formula; symmetry; method; result
Cu4Zn8In; I4/mmm; DFT (r2SCAN); "imaginary part of the interband dielectric function at 3 eV 8.3; imaginary part of the interband dielectric function at 5 eV 4.3"
AlPdTe2; R3m, No. 160; r2SCAN+rVV10; "imaginary part of the interband dielectric function at 3 eV 8.3; imaginary part of the interband dielectric function at 5 eV 8.6"
La2PdSi; P21/m, No. 11; DFT (r2SCAN); "imaginary part of the interband dielectric function at 3 eV 9.9; imaginary part of the interband dielectric function at 5 eV 6.8"
In3La2Zn; Fmmm, No. 69; DFT (r2SCAN); "imaginary part of the interband dielectric function at 3 eV 12; imaginary part of the interband dielectric function at 5 eV 8.7"
Cu2P2Ti; P-3m1, No. 164; DFT (r2SCAN); "imaginary part of the interband dielectric function at 0.5 eV 24; imaginary part of the interband dielectric function at 0.75 eV 33; imaginary part of the interband dielectric function at 1 eV 29; imaginary part of the interband dielectric function at 1.25 eV 26; imaginary part of the interband dielectric function at 1.5 eV 22; imaginary part of the interband dielectric function at 2 eV 22"
BaGePd3; Imma, No. 74; DFT (r2SCAN); "imaginary part of the interband dielectric function at 0.5 eV 27; imaginary part of the interband dielectric function at 0.75 eV 18; imaginary part of the interband dielectric function at 1 eV 19; imaginary part of the interband dielectric function at 1.25 eV 15; imaginary part of the interband dielectric function at 1.5 eV 15; imaginary part of the interband dielectric function at 2 eV 16"
Mg8RuPd2; Immm; DFT (r2SCAN); "imaginary part of the interband dielectric function at 0.5 eV 60; imaginary part of the interband dielectric function at 0.75 eV 30; imaginary part of the interband dielectric function at 1 eV 28; imaginary part of the interband dielectric function at 1.25 eV 26; imaginary part of the interband dielectric function at 1.5 eV 23; imaginary part of the interband dielectric function at 2 eV 19"
CoFeP2; Pmn21, No. 31; DFT (r2SCAN); "imaginary part of the interband dielectric function at 0.5 eV 3.0; imaginary part of the interband dielectric function at 0.75 eV 8.0; imaginary part of the interband dielectric function at 1 eV 14; imaginary part of the interband dielectric function at 1.25 eV 19; imaginary part of the interband dielectric function at 1.5 eV 15; imaginary part of the interband dielectric function at 2 eV 22"
CaNi2Rh3; P6/mmm; DFT (r2SCAN); "imaginary part of the interband dielectric function at 3 eV 10; imaginary part of the interband dielectric function at 5 eV 6.4"
CaMgZn4; F-43m, No. 216; DFT (r2SCAN); "imaginary part of the interband dielectric function at 0.5 eV 106; imaginary part of the interband dielectric function at 0.75 eV 70; imaginary part of the interband dielectric function at 1 eV 29; imaginary part of the interband dielectric function at 1.25 eV 26; imaginary part of the interband dielectric function at 1.5 eV 36; imaginary part of the interband dielectric function at 2 eV 26"
Pd2SnY2; P4/mbm, No. 127; DFT (r2SCAN); "imaginary part of the interband dielectric function at 0.5 eV 54; imaginary part of the interband dielectric function at 0.75 eV 48; imaginary part of the interband dielectric function at 1 eV 35; imaginary part of the interband dielectric function at 1.25 eV 20; imaginary part of the interband dielectric function at 1.5 eV 16; imaginary part of the interband dielectric function at 2 eV 16"
AsCHfTa; P63mc, No. 186; DFT (r2SCAN); "imaginary part of the interband dielectric function at 0.5 eV 56; imaginary part of the interband dielectric function at 0.75 eV 44; imaginary part of the interband dielectric function at 1 eV 37; imaginary part of the interband dielectric function at 1.25 eV 32; imaginary part of the interband dielectric function at 1.5 eV 28; imaginary part of the interband dielectric function at 2 eV 18"